Calculated properties

formula; system; theory; remark; harmonic wavenumber [cm-1]
OH-terminated α-cristobalite SiO₂(101) with 4.9 single Si-OH groups per nm²; "band of the antisymmetric Hf-N stretch of N bonded to two C and Hf (mixed with the rock of CH3 bonded to N; symmetric N-C stretch of CH3 bonded to N; one mode per cell) at the reacting site after the step Mg-O-H* + Hf(NMe2)4 → Mg-O-Hf(NMe2)3* + HNMe2 (earlier: MgCp2 binds at O-H and loses Cp as CpH, then H2O replaces the grafted group's Cp with OH, releasing CpH), 1.6 nm² cell"; GGA-PBEsol; "such values missed their lab check in r2SCAN+rVV10; the product may have lower forms"; 528